Compound, Space group, Functional, Result
tetragonal MnZrGe, No. 129, r2SCAN, zirconium site moment -0.09 Bohr magnetons; manganese site moment 3.66 Bohr magnetons; germanium site moment -0.05 Bohr magnetons
rhombohedral Al4Ir2Fe, No. 166, r2SCAN, iron site moment 2.52 Bohr magnetons; iridium site moment 0.04 Bohr magnetons